Calculations on Au_2/RuO2(110) (clean surface) (lowest flat-lying form) with DFT (PBEsol) (remark: the slab's magnetism may be an artefact) yield a shortest Au-Au bond length in the cluster of 2.50 angstrom, a distance to the nearest surface O atom of 2.12 angstrom, a Q_Bader of the cluster of 0.27 e, a net spin magnetisation of the cluster by Hirshfeld partitioning of 0.0 μ_B and a metal–support adhesion energy of the whole cluster, with the free cluster held in its adsorbed shape (positive if bound) of 2.82 eV.